Computed values

Within r2SCAN+rVV10, As substituting for S (site 2 of 2) in In2SeS (Pm) (1 in 8) (remark: doubtful: it includes the strain energy of another functional's geometry) is found to have a substitution energy of 1.9 eV.
A Sb atom occupying a Ge lattice site in GeN2OSi (P21, No. 4) (1 in 6) was studied in PET-OMat-S (machine-learned potential), where its substitution energy equals 3.0 eV.